According to r2SCAN+D3(BJ), TiVTe$_4$ in P2/m, #10 has a magnetization M of 0.3 μB/atom.

At the PBEsol level, Ge$_4$ZrNbTi$_2$O$_{16}$ in I222, #23 shows a magnetization M of 0.0 μB/atom.

According to WC, a two-dimensional structure of CdMnCl$_4$ has a magnetization M of 0.8 μB/atom.

At the PBE level, the (100) surface of WVO4 in Cmmm (10.0 Å film) shows a magnetization M of 0.3 μB/atom.